According to r²SCAN, trigonal FeCo₃Al₂ (space group P3̄m1) has a formation energy from the elements of -0.41 eV atom⁻¹.
According to GGA-PBEsol, the (1 0 0) orthorhombic Mg₇CrTa₁₆O₄₈ surface (space group Fmmm) has a surface energy per unit area of 1.13 J/m2.
At the r²SCAN level, orthorhombic ErPd₂Ge (space group Pnma) shows a mean atomic volume of 17.8 Å³ per atom.
According to r²SCAN with the RPA's correction, a neutral vacancy on the palladium sublattice (V_Pd) in D022 NbPd₃ has a RPA-corrected E_f(V_Pd) of 2.25 eV.
At the r²SCAN level, CsZn4(BO3)3 (space group P2/c) shows an energy to create one oxygen vacancy on a crystal facet of 4.48 eV.
According to r²SCAN+rVV10, hexagonal KCo₂In₉ (space group P6/mmm) (remark: the magnetic order is undecided) has a largest site-resolved magnetic moment of 0.53 μB, a magnetisation μ_0M of 0.00 T, a magnitude of the spin polarization at the Fermi level of 0.00 % and an E(lowest non-FM order) − E(FM) of -3 meV per magnetic atom.
According to HSE06, monoclinic Cu₂ZnSiTe₂S₂ (space group C2) has a calculated band gap E_g of 1.80 eV.
According to r²SCAN+rVV10, the (001) surface of Rb2Se2S (space group Cmc21) has a surface energy per unit area of 0.25 J/m2.
At the r²SCAN level, tetragonal Zr₄RuPd (space group P4/mmm) shows a magnetization M of 0.00 μ_B/atom.
At the RPBE level, the (1 0 1) tetragonal NbRh surface (space group P4/mmm) (remark: on (101), next to Nb and Rh) shows a dissociative adsorption barrier of gas-phase N₂ (RPBE) of 0.16 eV, a ΔE‡(N₂* dissociation, RPBE) of 0.83 eV, a DFT-RPBE transition state energy for dissociative chemisorption of N₂ of 0.16 eV and a RPBE energy of N₂ fragments coadsorbed on neighboring sites of -2.39 eV.
According to r²SCAN, orthorhombic Nd₂Co₂Ga (space group Immm) (remark: 4f moments left out) has a largest site-resolved magnetic moment of 1.55 μB, a magnetisation μ_0M of 0.28 T, a magnitude of the spin polarization at the Fermi level of 8 % and an E(lowest non-FM order) − E(FM) of 28 meV per magnetic atom.
At the r²SCAN+rVV10 level, orthorhombic BaCdSe₂ (space group Pnma) shows a formation energy from the elements of -1.56 eV atom⁻¹.